Calculated properties

formula	symmetry	method	remark	ΔE relative to the pyrite structure [meV atom⁻¹]
Sn1 Te2	R-3m	TPSS	doubtful: it includes the strain energy of another functional's geometry	12.37